Calculated properties

La2O3 in Pbcn was studied in LDA, where its calculated minimum direct band gap equals 3.867 eV. Measurements on La2O3 (C-form, Ia-3) find an optical gap of 5.6 eV (film, onset of strong absorption, UV absorption edge).